Simulation summary

α-cristobalite SiO2 (101) with silanol number αOH = 4.9 nm⁻² (single silanols), N atom (in C16H36MgN4; bonded to H and 2 C; donating an H bond to O; one of 2 alike) of reacted bis(N,N'-diisopropylacetamidinato)magnesium (turned into C16H36MgN4 (with H2 from the slab, on O)), adsorbate coverage of 0.61 per nm² by HSE06 ΔSCF on r2SCAN+rVV10 geometries (remark: not checked against measurements; other products may be lower) => core-level N 1s binding-energy shift (relative to N bonded to 2 C and Mg in gaseous Mg(iPr-amd)2) 2.35 eV